First-principles data

| compound | case | method | remark | Bader charge of the reacting Mo atom at the transition state [e] | Bader charge of the reacting C atom at the transition state [e] | Bader charge of the reacting H atom at the transition state [e] |
|---|---|---|---|---|---|---|
| bare Mo(110) | reaction ZnEt2 → C4H9Zn* + H* (by C-H scission; ZnEt2 = diethylzinc) at a full inhibitor layer of butanethiol (bound by BuSH → C4H9S* + ½ H2; 5.9 per nm²), less one molecule per cell,, 1.54 nm² cell | r²SCAN+rVV10 | other bonds change too | 0.29 | -0.69 | -0.11 |